Computed values

TiSi2 (space group Fddd), Be on Ti's site, rich limits set by the pure elements or spontaneous vacancies, ignoring other compounds by PBEsol on r2SCAN geometries (remark: not checked against measurements) => heat of solution of bulk beryllium at the Ti-rich limit 3.82 eV, heat of solution of bulk beryllium at the Si-rich limit 1.81 eV
pristine (100) facet of Cu, ordered monolayer of the phosphonic acid C11H23O3P (R-PO(OH)2 → RPO3H* + ½ H2, R = undec-10-enyl), 5.26 molecules per nm², 2 per cell by rev-vdW-DF2 (remark: a proton has passed between the heads, so the equation gives their average form) => no. of gauche bonds in tails 0 per cell, mean number of adsorbate–substrate bonds 2.5 per molecule, average distance from the adsorbate's O to the surface Cu atoms it is bonded to 2.03 Å
bare Ni(111), ordered monolayer of the amine C4H11N (R-NH2 → RNH2*, R = butyl), 4.81 molecules per nm², 1 per cell by rev-vdW-DF2 (remark: this kind of calculation missed its lab check; such tilts were far too large) => inclination of the molecular tails to the surface normal 25 deg
a-InGaZnO₄, initially bare, after adding HCl at 3.4 nm⁻², recoil ejection of Cl from the surface, kick along the outward normal to the Cl atom, which has 1 Cl-In bond to the surface and lies 0.01 Å below the highest atom, 1.16 nm² cell at 0 K, one trajectory after a recoil of 4.921 eV by r2SCAN molecular dynamics (remark: the fragment may still share charge with the slab where its flight was stopped; a learned potential made the glass) => displacement of Cl along the outward surface normal after 10.3 fs 0.52 Å, displacement of Cl along the outward surface normal after 20.8 fs 1.00 Å, displacement of Cl along the outward surface normal after 34.3 fs 1.55 Å, displacement of Cl along the outward surface normal after 47.8 fs 2.02 Å, displacement of Cl along the outward surface normal after 64.3 fs 2.53 Å, displacement of Cl along the outward surface normal after 82.3 fs 3.02 Å
4H-SiC, P incorporated on the C sublattice next to vanadium incorporated on the Si sublattice, in its lowest form at each charge by DD-r2SCAN (remark: not checked against measurements) => lowest diagonal component of the elastic dipole tensor in its principal axes, for charge state +1 and a Fermi level at the valence band edge (positive if it swells the crystal) 6.4 eV, median eigenvalue of Pij for q = +1 and EF = Ev (positive = lattice expansion) 26.2 eV, P1 in the +1 charge state for EF = Ev (elastic dipole principal values ordered P1 ≥ P2 ≥ P3, positive for dilatation of the crystal) 26.5 eV
zinc-blende GaAs (space group F-43m), Si on As's site next to Te on As's site, charge 0, Cs symmetry, local vibrational mode: the highest of 3 by r²SCAN => harmonic vibrational wavenumber 406 1/cm, harmonic vibrational frequency (64-site supercell, single k-point) 410 1/cm, harmonic frequency with the defect's ²⁸Si replaced by ³⁰Si 395 1/cm
hydroxylated m-HfO₂(1̄11) surface with 2.3 nm⁻² terminal and 2.3 nm⁻² bridging OH, reaction O-H* + GeBr4 → O-GeBr3* + HBr (first ligand exchange), 1.31 nm² cell by HSE06-D3(BJ)//r2SCAN+rVV10 (remark: not checked against measurements) => overall reaction energy at the most favourable site found (isolated reactants → isolated products) -0.83 eV
Pd₂Si (space group P6̄2m), vacancy-assisted W migration, on Pd's site, paired with a vacancy of Pd by RPBE on r2SCAN geometries (remark: not checked against measurements; activation energies built on it missed their lab check) => energy barrier for migration parallel to [001] 1.42 eV, upper limit on the migration energy for diffusion in all three dimensions 1.87 eV, highest saddle-point energy for solute jumps, relative to the most stable solute–vacancy pair 1.42 eV